First-principles data

According to transition-state theory on r2SCAN+rVV10, the reaction Ru(tmm)(CO)3 → Ru(tmm)(CO)2* + CO (Ru(tmm)(CO)3 = tricarbonyl(trimethylenemethane)ruthenium) at a full inhibitor layer of pivalic acid (bound by tBuCOOH + NH2* → C5H9O2* + NH3; 3.4 per nm²), less one molecule per cell, on a-Si3N4 with 4.3 NH2/nm² and 4.3 NH/nm² (at a gas pressure of 10 Pa, in a 1.16 nm² simulation cell) (remark: not checked against measurements; an unconfirmed saddle; its edge-sharing tetrahedra may be unusually reactive; one patch of a glass that a learned potential made; the slab has a lower form; with estimated vibrations) has a log10(ν / s⁻¹) of the reaction out of the adsorbed state at 250 °C of 13.5 and a log10(k/s⁻¹) from the adsorbed state at 250 °C of -13.1. According to scalar-relativistic r2SCAN, the isolated neutral O–Ir diatomic system (for the lowest-energy unrestricted determinant found) has a number of unpaired electrons (n_α − n_β) at r = 0.5 Å of 3, a number of unpaired electrons (n_α − n_β) at r = 0.6 Å of 3, a number of unpaired electrons (n_α − n_β) at r = 0.7 Å of 1, a number of unpaired electrons (n_α − n_β) at r = 0.8 Å of 1, a number of unpaired electrons (n_α − n_β) at r = 0.9 Å of 1 and a number of unpaired electrons (n_α − n_β) at r = 1 Å of 1. According to hybrid DFT (HSE06), interstitial H near the Si(110)/SiO2 interface (d = 0.0 Å into Si from interface 2, O-bonded (1) for q = +1, Si-bonded (1) for q = -1) (remark: one site in one model; its depth differs with its charge; this method missed its lab check; includes rebonding) has a mass-weighted structural difference between the equilibrium geometries in charge states +1 and -1 of 5.6 amu^½ Å. According to r2SCAN+rVV10, a substrate-free HfO2 film with a thickness of 5 cation layers, cut parallel to the (111) plane of the polar Pca21 crystal (polarization along c, NH substituted for O on both surfaces, 4 per surface per 45 Å² cell) (remark: not checked against measurements) has a mean cation–N bond length for 3-coordinate N on the positively polarized surface of 2.12 Å, an average Bader charge on N atoms bonded to 3 cations at the positively polarized surface of -1.73 e, an average cation–NH bond length for 3-fold coordinated NH on the positive polar surface of 2.28 Å, an average Bader charge q_B of NH bridging 3 cations on the positively polarised face of -1.26 e, an average cation–NH2 bond length for 2-fold coordinated NH2 on the positive polar surface of 2.31 Å and an average Bader charge q_B of NH2 bridging 2 cations on the positively polarised face of -0.67 e.